transition-state theory on ωB97M-V//r²SCAN+rVV10 predicts that tetrakis(dimethylamido)hafnium adsorbed on a full inhibitor layer of (dimethylamino)trimethylsilane (bound by SiMe3(NMe2) + H* → SiC3H9* + C2H7N; 2.5 per nm²), less one molecule per cell, on amorphous Si₂N₂O (1.7 NH₂/nm², 3.4 OH/nm², 3.4 NH/nm²) (1.18 nm² surface unit cell, gas-phase pressure of 10 Pa) (remark: not checked against measurements; one patch of a glass that a learned potential made; the slab has a lower form; with estimated vibrations) has a log10 of the equilibrium fractional coverage by the intact molecule at 250 °C, ignoring reactions of -7.1.

transition-state theory on rev-vdW-DF2//r²SCAN+rVV10 gives the reaction Mo(CO)6 → Mo(CO)5* + CO* at a full inhibitor layer of butyltrihydroxysilane (bound by Si(nBu)(OH)3 → SiC4H11O3* + ½ H2; 5.2 per nm²) on bare molybdenum(110) (1.54 nm² surface unit cell, gas-phase pressure of 10 Pa) (remark: not checked against measurements; an inhibitor lifts off the surface, over an unknown barrier; from a constrained structure, not a true saddle; includes a rearrangement of the surface; other bonds change too; the inhibitors move aside, over an unknown barrier; the reference layer relaxed to a lower form; with estimated vibrations) a log k (base 10, k in s⁻¹) for the surface reaction from the adsorbed state at 250 °C of -55.6.

transition-state theory on r²SCAN+rVV10 gives the reaction Ru(tmm)(CO)3 → C7H5O3Ru* + H* (by C-H scission; Ru(tmm)(CO)3 = tricarbonyl(trimethylenemethane)ruthenium) at a full inhibitor layer of butylsilane (bound by SiH3(nBu) → SiC4H10* + H2; 6.3 per nm²), less one molecule per cell, on bare ruthenium(0001) (1.57 nm² surface unit cell, gas-phase pressure of 10 Pa) (remark: not checked against measurements; from a constrained structure, not a true saddle; the final products' energy is unknown; the inhibitors move aside, over an unknown barrier; the reference layer relaxed to a lower form; with estimated vibrations) a log10(r_net / s⁻¹) per site at 150 °C, competing reactions neglected of -50.8, a log10(r_net / s⁻¹) per site at 250 °C, competing reactions neglected of -41.3 and a log10(r_net / s⁻¹) per site at 350 °C, competing reactions neglected of -34.9.

r²SCAN+rVV10 predicts that H2 adsorbed on wurtzite CoO(0001) with 5.7 bridging OH per nm² (a model of cobalt's native oxide), carrying the product of O-H* + Mo(NMe2)4 → O-Mo(NMe2)3* + HNMe2 (in-plane cell area 1.40 nm²) (remark: the precursor's own reaction is doubtful; the reference surface relaxed to a lower form) has an adsorption-induced change in cell dipole moment, positive with the positive end outward of -0.01 e Å, a zero-point energy correction to the adsorption energy of 0.07 eV and a harmonic ΔS of adsorption at 250 °C and 1 bar of -83 J/(mol K).